Computed values

We ran ωB97M-V/SMD//B3LYP-D4 on the second intermediate in the aqueous cleavage of the Ge-N bond of Ge(OH)3-NHGe(OH)3 (a cluster model of the oxidised surface of a nitride of Ge) by HF2⁻ (3 further explicit waters, etchant at 1 mol/L, associative path; at this point: adduct) and found that its Wiberg bond index (WBI) for the Ge-N bond to the departing group is 0.46, its net atomic charge of the germanium centre from intrinsic atomic orbitals is 1.74 e, its IAO charge on the leaving N is -0.90 e and its Wiberg bond index of the newly formed Ge–F bond is 0.50.
We ran ωB97M-V/SMD//B3LYP-D4 on the intermediate in the aqueous cleavage of the Ge-N bond of Ge(OH)3-NHGe(OH)3 (a cluster model of the oxidised surface of a nitride of Ge) by acid hydrolysis with H3O⁺ (3 further explicit waters, etchant at 1 mol/L, associative path; at this point: adduct) and found that its Wiberg bond index (WBI) for the Ge-N bond to the departing group is 0.49, its net atomic charge of the germanium centre from intrinsic atomic orbitals is 1.72 e and its IAO charge on the leaving N is -0.89 e.
We ran ωB97M-V/SMD//B3LYP-D4 on the third intermediate in the aqueous cleavage of the Ge-N bond of Ge(OH)3-NHGe(OH)3 (a cluster model of the oxidised surface of a nitride of Ge) by OH⁻ (3 further explicit waters, etchant at 1 mol/L, associative path; at this point: adduct) and found that its Wiberg bond index (WBI) for the Ge-N bond to the departing group is 0.33, its net atomic charge of the germanium centre from intrinsic atomic orbitals is 1.66 e and its IAO charge on the leaving N is -0.91 e.
We ran ωB97M-V/SMD//B3LYP-D4 on the third transition state in the aqueous cleavage of the Ge-N bond of Ge(OH)3-NHGe(OH)3 (a cluster model of the oxidised surface of a nitride of Ge) by HF2⁻ (3 further explicit waters, etchant at 1 mol/L, associative path; at this point: Ge-N breaks) and found that its Wiberg bond index (WBI) for the Ge-N bond to the departing group is 0.07, its net atomic charge of the germanium centre from intrinsic atomic orbitals is 1.81 e and its IAO charge on the leaving N is -0.97 e.
When the second transition state in the aqueous cleavage of the Ge-N bond of Ge(OH)3-NHGeH3 (a cluster model of germanium oxynitride) by HCl (3 further explicit waters, etchant at 1 mol/L, its parts already together, associative path; at this point: Ge-N breaks) is calculated with ωB97M-V/SMD//B3LYP-D4, the Wiberg bond index (WBI) for the Ge-N bond to the departing group is 0.10, the net atomic charge of the germanium centre from intrinsic atomic orbitals is 1.60 e and the IAO charge on the leaving N is -0.94 e.